Calculated properties

bixbyite In2O3 (Ia-3), La on In's site, C2-symmetric In site, neutral
functional: r2SCAN meta-GGA
on-site force constant of La along the softest direction: 12.1 eV/Å²
on-site IFC of La (intermediate axis): 16.1 eV/Å²
on-site force constant of La along the stiffest direction: 19.2 eV/Å²

3C-SiC, point defect La_C, charge state +3, La relaxed off-center
functional: DFT (PBEsol)
remark: from a small supercell, whose images affect the defect strongly
on-site force constant of La along the softest direction: 8.1 eV/Å²
on-site IFC of La (intermediate axis): 21.0 eV/Å²
on-site force constant of La along the stiffest direction: 28.7 eV/Å²

zinc-blende AlAs, point defect La_Al, charge state q = 0
functional: DFT (PBEsol)
remark: its small supercell probably lowers the symmetry; from a small supercell, whose images affect the defect strongly
isotropic on-site force constant of La: 8.7 eV/Å²

BN (F-43m), La on B's site, neutral
functional: DFT (PBEsol)
remark: from a small supercell, whose images affect the defect strongly
isotropic on-site force constant of La: 37.3 eV/Å²

zinc-blende GaP (F-43m, No. 216), point defect La_Ga, charge state q = 0
functional: DFT (PBEsol)
remark: from a small supercell, whose images affect the defect strongly; rough, as an atom is too loosely held to be harmonic
isotropic on-site force constant of La: 9.3 eV/Å²

beta-Si3N4 (P63/m), La on Si's site, charge -1, La relaxed off the site, like an interstitial beside a vacancy
functional: DFT (PBEsol)
remark: its small supercell probably lowers the symmetry
on-site force constant of La along the softest direction: 8.9 eV/Å²
on-site IFC of La (intermediate axis): 14.3 eV/Å²
on-site force constant of La along the stiffest direction: 26.0 eV/Å²

diamond (C), point defect La_C, in the q = +1 charge state
functional: HSE06 hybrid DFT
remark: from a small supercell, whose images affect the defect strongly
on-site force constant of La along the softest direction: 33.3 eV/Å²
on-site IFC of La (intermediate axis): 33.3 eV/Å²
on-site force constant of La along the stiffest direction: 84.6 eV/Å²